Computed values

[r²SCAN] Ge1 S1 Sc2 [P4/nmm]: net spin moment = 0.00 μ_B/atom